First-principles data

| Formula | Symmetry | Case | Functional | Remark | Result |
|---|---|---|---|---|---|
| scheelite gadolinium niobate | - | - | N12 | - | maximum atom-resolved spin moment 6.752 μ_B |
| ZrNiSi2 | Cmcm | (001) surface, 9.6 Å film | DFT-PBEsol | - | density of states within about 0.2 eV of the Fermi energy 0.445 states/eV per atom |
| Zr<sub>6</sub>CO<sub>2</sub> | P-31m | - | DFT-PBEsol | - | ΔE<sub>f</sub> -1.48 eV/atom |
| HgZnSSe (010) surface | Pm | 6.0-Å-thick slab | DFT-r2SCAN | - | computed bandgap energy 1.87 eV |
| L12-ordered Fe<sub>3</sub>Pt | - | cadmium substitutional on platinum (Cd<sub>Pt</sub>), 1 out of 8 | DFT-PBEsol | - | energy of substitution 1.42 eV |
| Ni<sub>6</sub>Co<sub>3</sub>Cu<sub>2</sub>Al | Immm | - | MACE-MPA-0 (machine-learned potential) | - | isotropic aggregate V<sub>S</sub> 3.226 km/s; elastic Debye temperature θ<sub>D</sub> 478.2 K |
| copper indium sulfide | - | (010)-oriented slab, approximately 8 Å thick, indexed in the ordered unit cell, with O on the outermost S sites | DFT-HSE06 | - | computed direct band gap 1.476 eV |
| Nb2Mo2S3Se5 | Cm | sheet, 2 layers | r²SCAN+D3(BJ) | doubtful | valence band maximum below the vacuum level 5.81 eV |
| tetragonal iron disilicide | - | rhodium substitutional on silicon (Rh<sub>Si</sub>), 1 out of 16 | AM05 | - | density of states within about 0.4 eV of the Fermi energy 0.433 states/eV per atom |
| Ti<sub>3</sub>Pt | Pm-3n | beryllium substitutional on platinum (Be<sub>Pt</sub>), 1 out of 8 | DFT (LDA) | - | density of states within about 0.4 eV of the Fermi energy 1.260 states/eV per atom |
| CaZnIn | Pnma | silicon substitutional on indium (Si<sub>In</sub>), 1 out of 8 | DFT-PBEsol | - | energy of substitution 0.07 eV |
| Mn<sub>2</sub>Pt<sub>9</sub>Pd | P4/mmm | neutral platinum vacancy (V<sub>Pt</sub>) (site 1 of 4), pure-element reservoirs, 48-atom supercell | DFT-r2SCAN | - | defect formation energy 1.46 eV |